Relaxed structures from a DFT study of these cases:
- solid Hf(C17H29)(C7H7) (C17H29 has SMILES CC(C)(C)c1cc(C(C)(C)C)[c-](C(C)(C)C)c1, C7H7 has SMILES C1=CC=C[CH-]C=C1); molecular crystal, hypothetical packing copied from the Zr analogue
- gaseous Hf(C17H29)(C7H7) (C17H29 has SMILES CC(C)(C)c1cc(C(C)(C)C)[c-](C(C)(C)C)c1, C7H7 has SMILES C1=CC=C[CH-]C=C1); hypothetical packing copied from the Zr analogue

They can include metastable forms, forms that only their symmetry keeps from distorting, and reference structures, such as a clean host or a free molecule. Many lattices were held, and may come from another functional.

The crystal (Hf(C17H29)(C7H7)), relaxed in rev-vdW-DF2 with the lattice free:
{"group": "P2_1/c", "cell": {"a": 9.944, "b": 20.873, "c": 12.855, "beta": 129.32}, "sites": [["C", "4e", 0.0118, 0.5817, 0.3291], ["C", "4e", 0.0272, 0.6168, 0.522], ["C", "4e", 0.0481, 0.1957, 0.1558], ["C", "4e", 0.0701, 0.1263, 0.1288], ["C", "4e", 0.1063, 0.6004, 0.9351], ["C", "4e", 0.25, 0.5276, 0.2341], ["C", "4e", 0.2608, 0.1083, 0.2107], ["C", "4e", 0.2788, 0.6021, 0.9594], ["C", "4e", 0.2801, 0.5494, 0.8759], ["C", "4e", 0.2827, 0.6668, 0.9037], ["C", "4e", 0.2927, 0.7342, 0.1949], ["C", "4e", 0.2932, 0.0481, 0.6049], ["C", "4e", 0.2939, 0.6939, 0.2858], ["C", "4e", 0.3081, 0.241, 0.0337], ["C", "4e", 0.3315, 0.0623, 0.1752], ["C", "4e", 0.384, 0.0004, 0.7233], ["C", "4e", 0.3855, 0.1986, 0.9968], ["C", "4e", 0.389, 0.2275, 0.6599], ["C", "4e", 0.4008, 0.1278, 0.3443], ["C", "4e", 0.4338, 0.7307, 0.7192], ["C", "4e", 0.4366, 0.6782, 0.4227], ["C", "4e", 0.4423, 0.5943, 0.1069], ["C", "4e", 0.487, 0.5518, 0.2145], ["C", "4e", 0.4903, 0.5409, 0.6487], ["H", "4e", 0.0014, 0.5311, 0.3473], ["H", "4e", 0.0018, 0.1093, 0.6726], ["H", "4e", 0.0277, 0.5659, 0.5454], ["H", "4e", 0.033, 0.1448, 0.9442], ["H", "4e", 0.053, 0.0873, 0.2787], ["H", "4e", 0.0809, 0.5543, 0.9604], ["H", "4e", 0.0903, 0.7058, 0.3968], ["H", "4e", 0.0962, 0.23, 0.1211], ["H", "4e", 0.1027, 0.6381, 0.9934], ["H", "4e", 0.1196, 0.2042, 0.2639], ["H", "4e", 0.1507, 0.5933, 0.3876], ["H", "4e", 0.1515, 0.5575, 0.1477], ["H", "4e", 0.1604, 0.6732, 0.8004], ["H", "4e", 0.1636, 0.6323, 0.5817], ["H", "4e", 0.1664, 0.5551, 0.7689], ["H", "4e", 0.1669, 0.2461, 0.9594], ["H", "4e", 0.1709, 0.7354, 0.0918], ["H", "4e", 0.1729, 0.6683, 0.2421], ["H", "4e", 0.1826, 0.0116, 0.7423], ["H", "4e", 0.1899, 0.026, 0.5077], ["H", "4e", 0.2329, 0.0865, 0.6219], ["H", "4e", 0.2575, 0.0377, 0.0789], ["H", "4e", 0.2778, 0.5007, 0.9071], ["H", "4e", 0.2957, 0.176, 0.8978], ["H", "4e", 0.2966, 0.7073, 0.9647], ["H", "4e", 0.3011, 0.2019, 0.6689], ["H", "4e", 0.3166, 0.5572, 0.3253], ["H", "4e", 0.3865, 0.0709, 0.5971], ["H", "4e", 0.3886, 0.6696, 0.8982], ["H", "4e", 0.3908, 0.5645, 0.6481], ["H", "4e", 0.3914, 0.1631, 0.4018], ["H", "4e", 0.3976, 0.5534, 0.8851], ["H", "4e", 0.4074, 0.7078, 0.6313], ["H", "4e", 0.4096, 0.6421, 0.4687], ["H", "4e", 0.425, 0.5121, 0.5563], ["H", "4e", 0.4339, 0.0784, 0.8542], ["Hf", "4e", 0.4724, 0.1655, 0.2042]]}

A free molecule (24 C, 36 H and 1 Hf atoms), relaxed in rev-vdW-DF2:
61
pbc="F F F"
H 3.634 -1.35 -1.237
H 3.475 -2.397 -2.664
H 2.473 -2.704 -1.218
H 1.752 0.791 -3.693
H 3.113 -0.307 -4.059
H 3.161 0.731 -2.605
H 0.423 -2.631 -2.82
H 1.517 -2.251 -4.18
H 0.14 -1.185 -3.823
H 3.109 1.519 1.615
H 2.484 0.11 2.524
H 2.623 1.693 3.317
H -0.084 3.508 1.632
H 1.546 3.398 0.928
H 1.337 3.588 2.691
H -1.021 1.309 2.98
H 0.324 1.771 4.048
H 0.212 0.11 3.413
H -1.845 2.716 1.784
H -2.742 1.184 1.6
H -3.422 2.711 0.983
H -2.391 3.894 -0.979
H -1.11 3.099 -1.936
H -0.728 3.793 -0.345
H -3.205 0.239 -0.777
H -2.668 1.181 -2.195
H -3.864 1.868 -1.087
H -1.79 -1.349 3.196
H -3.397 -1.324 1.451
H 0.362 -2.357 3.223
H -3.249 -2.305 -0.714
H 1.445 -3.582 1.496
H -1.466 -3.558 -1.647
H 0.618 -4.137 -0.665
H 2.469 -0.245 0.365
H -0.906 0.175 -2.315
C 2.912 -1.916 -1.848
C 2.504 0.123 -3.246
C 0.919 -1.814 -3.364
C 2.375 1.194 2.368
C 0.924 3.106 1.789
C 0.048 1.169 3.165
C -2.489 2.138 1.111
C -1.496 3.254 -0.916
C -2.955 1.249 -1.136
C 1.825 -0.999 -2.428
C 0.933 1.573 1.968
C -1.854 1.897 -0.267
C -1.543 -1.956 2.324
C -2.513 -1.936 1.268
C -0.246 -2.564 2.34
C -2.427 -2.532 -0.032
C 0.408 -3.304 1.3
C -1.349 -3.289 -0.596
C -0.089 -3.633 -0.005
C 1.507 0.052 -0.041
C -0.261 0.267 -1.445
C 1.026 -0.322 -1.325
C 0.555 0.891 0.636
C -0.587 1.022 -0.263
Hf -0.454 -1.377 0.357
